Calculated properties

Compound  Symmetry  Case  Functional  Remark  Result
CH2NH on a ScSi(010) surface terminated by both Sc and Si atoms (indexed with c < a < b)  -  -  RPBE//rev-vdW-DF2  the same calculation in rev-vdW-DF2 missed its lab check  ΔE_ads (negative for stable adsorption) -1.14 eV; formation energy referenced to gas-phase CH4, NH3 and H2 1.31 eV
the gas-phase dissociative electron attachment e⁻ + SiPhF2 → SiF2⁻ + Ph  -  -  r²SCAN-D4//ωB97X-D3(BJ)  not checked against measurements  thermodynamic threshold energy at 0 K 1.82 eV
gaseous WF5(OiPr)  -  name: pentafluoro(isopropoxo)tungsten  ωB97M-V//ωB97X-D3(BJ)  not checked against measurements  vertical ionization potential 11.97 eV; vertical EA 1.97 eV; adiabatic electron affinity EA_ad 2.54 eV; anion vertical detachment energy 3.17 eV
layered hexagonal (held flat) AlN with Sc on 33.3% of the cation sites  -  clamped to the wurtzite phase's (0001) plane at -3% biaxial strain, one quasi-random Al32Sc16N48 cell  GGA-PBEsol  the same calculation in HSE06 missed its lab check  calculated E_gap (counting any defect levels) 1.38 eV
amorphous In-Ga-Zn oxide (In:Ga:Zn = 10:1:1)  -  In atom (bonded to 5 O and 1 H; to 6 O without the defect; 2.39 Å from the defect) at an O vacancy holding one H (charge +1; as H on metal; the missing O was bonded to 2 In and 1 Ga; nearest metals Ga at 2.0 Å, In at 2.4 Å, In at 2.7 Å, In at 3.1 Å and In at 3.3 Å)  r²SCAN  not checked against measurements; a learned potential made the glass; without the cell's charged background, about 0.2 eV higher per unit of positive charge; with the core hole its sign may differ  initial-state indium 1s core-electron binding energy minus its mean value in the film without defects 0.28 eV; In 1s binding energy shift in the initial-state approximation, relative to the same atom without the defect 0.42 eV
amorphous InGaZnO_x (In/Ga/Zn molar ratio 1/3/2)  -  O atom (bonded to 1 Ga and 3 Zn; to 1 Ga and 2 Zn without the defect; 3.11 Å from the defect) at interstitial H (charge -1; as a hydroxyl; nearest metals Ga at 2.3 Å, Zn at 2.6 Å, Ga at 2.7 Å, Zn at 2.9 Å and Zn at 3.3 Å)  r²SCAN  such values missed their lab check; a learned potential made the glass; metals trap two of the electrons, and in HSE06 such forms are almost never as stable as charge +1; the sign means little, as η is near 1  NQCC C_Q for ¹⁷O 3.50 MHz; η (EFG) 0.93
intermediate in the aqueous cleavage of the Si-H bond of Si(GeH3)(SiH3)(OH)-H (a cluster model of SiGe) by HF2⁻  -  3 further explicit waters, etchant at 1 mol/L, associative path; at this point: adduct  ωB97M-V/SMD//B3LYP-D4  -  WBI(Si–H_leaving) 0.90; IAO net charge q(Si) of the central atom 0.81 e; leaving-hydrogen IAO charge -0.18 e; Si–F Wiberg index for the newly created bond 0.40
clean amorphous InGaZnO4 surface  -  surface Zn atom (bonded to 3 O, and to Cl of the adsorbate; 1.7 Å below the adsorbate-free surface's top heavy atom) beside reacted SiCl4 (split into Cl3Si (on O and Zn) and Cl (on Ga)), coverage 0.86 per nm²  r²SCAN ΔSCF on r²SCAN+rVV10 geometries  its lab check passed, but had no case like this; one small patch, and a learned potential made the glass; other products may be lower  XPS chemical shift of Zn 2p3/2 from the substrate component 0.48 eV; initial-state contribution to the Zn 2p3/2 core-level shift relative to the substrate peak 0.42 eV; final-state (screening) contribution to the Zn 2p3/2 binding energy shift from the substrate line 0.06 eV
4H-SiC (P63mc) with N on 1.56% of the Si sites (7.6×10²⁰ cm⁻³)  -  periodic array of neutral dopants, site beside 4 C (quasi-cubic), at the undoped r2SCAN lattice, site symmetry m, no spin-orbit coupling  TASK on r²SCAN geometries  not checked against measurements; another form is close in energy, and other methods may prefer it; other states lie between the host-like edges  calculated ΔEg on doping (host-like band edges) -0.098 eV
wurtzite AlN  P63mc  vacancy of Al, charge -1, spin 1, about Cs symmetry, nucleus: N with 3 Al at 1.87 to 1.89 Å, with the most spin, mean of 2 alike  r²SCAN on HSE06 geometries  in a test radical the isotropic part was over 25% off the all-electron value  isotropic part of the nitrogen-14 hyperfine tensor 24.3 MHz; ¹⁴N anisotropic hyperfine constant b (A∥ = a + 2b) 16.9 MHz
adsorbed C2H6 on Al-terminated Al3Ta(110)  -  -  detailed balance with unit sticking on optB88-vdW//rev-vdW-DF2  the same calculation in rev-vdW-DF2 missed its lab check on binding energies  desorption rate constant at 200 °C, log10(k/s⁻¹) 11.4; desorption rate constant at 300 °C, log10(k/s⁻¹) 11.7; desorption rate constant at 400 °C, log10(k/s⁻¹) 11.9
gas-phase dissociative ionization e⁻ + CuCp(OH2) → CuCp + H2O⁺ + 2 e⁻  -  -  ωB97M-V//ωB97X-D3(BJ)  not checked against measurements  thermodynamic threshold energy at 0 K 13.31 eV